Calculated properties

Within r²SCAN + spin-orbit coupling, Ca3PdP2 (Pnma) is found to have a valence-band spin splitting Δ_v of 0.00 meV, a spin-splitting parameter α of the valence band of 0.00 eV Å, a CB spin splitting of 0.00 meV and a CB spin-splitting coefficient α of 0.00 eV Å.